r2SCAN+rVV10 gives one H2O molecule in GeSe2 in non-crystalline form (most stable site in a single supercell, center 3.08 Å from the nearest unperturbed host atom, shortest guest–host distance d(H–Se) = 2.54 Å, static) (remark: a learned potential made the glass) a harmonic wavenumber of the guest with the glass held still (highest mode) of 3710 cm-1, a harmonic wavenumber of the guest with the glass held still (2nd highest mode) of 3610 cm-1, a harmonic wavenumber of the guest with the glass held still (3rd highest mode) of 1590 cm-1, a harmonic wavenumber of the guest with the glass held still (4th highest mode) of 400 cm-1, a harmonic wavenumber of the guest with the glass held still (5th highest mode) of 370 cm-1 and a harmonic wavenumber of the guest with the glass held still (6th highest mode) of 310 cm-1. r2SCAN+rVV10 predicts that one CH4 molecule in TiSi2O6 in non-crystalline form (at one cell's bottleneck, in a ring of 3 Ti, 4 Si and 7 O atoms, centred 2.17 Å from the nearest atom of the undisturbed glass, closest contact H to O 2.09 Å, at the transition state) (remark: a learned potential made the glass) has a harmonic wavenumber of the guest with the glass held still (7th highest mode) of 1370 cm-1, a harmonic wavenumber of the guest with the glass held still (8th highest mode) of 1350 cm-1, a harmonic wavenumber of the guest with the glass held still (9th highest mode) of 1330 cm-1, a harmonic wavenumber of the guest with the glass held still (10th highest mode) of 530 cm-1, a harmonic wavenumber of the guest with the glass held still (11th highest mode) of 450 cm-1 and a harmonic wavenumber of the guest with the glass held still (12th highest mode) of 400 cm-1.